DFT results

| Crystal | Symmetry | Case | Functional | Result |
|---|---|---|---|---|
| TiNbS₄ | Cmmm | - | GFN1-xTB (tight binding) | DOS near EF (about ±0.4 eV) 0.863 states/eV per atom |
| Nb3CN2 | P-6m2 | - | DFT-PBE | DOS near EF (about ±0.4 eV) 0.389 states/eV per atom |
| TiTaNbC3 | P3m1 | Mn substituting for Ti, 1 in 4 | DFT-PBE | DOS near EF (about ±0.4 eV) 0.368 states/eV per atom; spin polarisation near the Fermi level -3.74 %; net spin magnetic moment per cell 1.988 μB; maximum spin magnetic moment on a single atom 2.145 μB |
| fluorite-type Al₂Cu | Fm-3m | Co substituting for Cu, 12.5% Co substitution | RPBE | DOS near EF (about ±0.4 eV) 0.351 states/eV per atom |